DFT results

- InGaZnO₄ quenched into the amorphous state at 270 K ps⁻¹, O atom (bonded to 1 In and 2 Ga; 2.99 Å from the defect) at an O vacancy (charge 0; the missing O was bonded to 1 In, 2 Ga and 1 Zn; nearest metals In at 1.2 Å, Ga at 1.7 Å, Ga at 2.3 Å, Zn at 2.6 Å and In at 3.6 Å): LAK on r²SCAN geometries (remark: such values missed their lab check; a learned potential made the glass) ¹⁷O C_Q 4.53 MHz